First-principles data

formula & space group & method & result \\
\hline
CrSbS$_2$ & R$\bar{3}$m & DFT-r2SCAN & permittivity at 633 nm (ε1) 7.4; permittivity at 633 nm (ε2) 10 \\
Sc$_2$TiPt$_9$ & P4/mmm & DFT-r2SCAN & shear modulus 104 GPa; Young's modulus 271 GPa; Poisson ratio 0.30; density 16.9 g/cm³; hydrostatic bulk modulus 231 GPa; universal anisotropy index 0.27 \\
BiScWO$_6$ & P$\bar{3}$1c & DFT-r2SCAN & field gradient Vzz (Bi) -5.16 ×10²¹ V/m²; field gradient's asymmetry (Bi) 0.00; quadrupole coupling size (Bi) 52.6 MHz; highest NQR line (Bi) 8.77 MHz; field gradient Vzz (Sc) 1.67 ×10²¹ V/m²; field gradient's asymmetry (Sc) 0.00 \\
NdCrO4Cl & C2/m & r²SCAN shifted to the HSE06 gap & refractive index at long wavelengths 2.04; electronic permittivity 4.17; refractive index at 589 nm 2.14; birefringence at long wavelengths 0.167; birefringence at 589 nm 0.193; Abbe number 14 \\
La$_5$CoRe$_3$O$_{16}$ & P$\bar{1}$ & DFT-HSE06 & theoretical band gap 1.4 eV \\
K2TiTeS2 & Cmcm & r²SCAN+rVV10 & electrons per atom (filled shells, Te 5p) 4.8; band centre from the valence band top (filled shells, Te 5p) -1.33 eV; electrons per atom (filled shells, S 3p) 4.9; band centre from the valence band top (filled shells, S 3p) -2.63 eV \\
Sn$_2$GeS$_4$ & Cm & r²SCAN+rVV10 & mean electron effective mass 0.44 m_e \\
Mg$_3$Pt$_4$Ga$_4$ & Immm & DFT-r2SCAN & interband ε2 (0.5 eV) 106; interband ε2 (0.75 eV) 58; interband ε2 (1 eV) 50; interband ε2 (1.25 eV) 34; interband ε2 (1.5 eV) 27; interband ε2 (2 eV) 14 \\
L12 NbRu$_3$ & Pm$\bar{3}$m & DFT-r2SCAN & elastic constant (C11) 404 GPa; elastic constant (C12) 230 GPa; elastic constant (C44) 180 GPa \\
Pb$_2$CdUO$_6$ & P2$_1$/c & DFT-r2SCAN & nearest neighbours (U–O) 2.01 Å; nearest neighbours (Cd–O) 2.29 Å; nearest neighbours (Pb–O) 2.40 Å \\
MnTaS$_4$ & Pmn2$_1$ & r²SCAN+rVV10 & bulk modulus 40 GPa \\
Mg$_2$ZrRh & P4mm & DFT-r2SCAN & colour CIELAB (L*) 73; colour CIELAB (a*) 9; colour CIELAB (b*) -6; colour CIELAB (C*) 11 \\